A pair made of a germanium-on-aluminum substitution and a lithium-on-aluminum substitution in wurtzite aluminum nitride (charge 0, spin 1/2, about Cs symmetry, nucleus: N with 3 Al at 1.89 Å and 1 Li at 2.33 Å, with the most spin) was studied in r2SCAN on HSE06 geometries (remark: in a test radical the isotropic part was over 25% off the all-electron value), where its ¹⁴N Fermi contact hyperfine constant equals 40.9 MHz and its ¹⁴N anisotropic hyperfine constant b (A∥ = a + 2b) equals 32.8 MHz.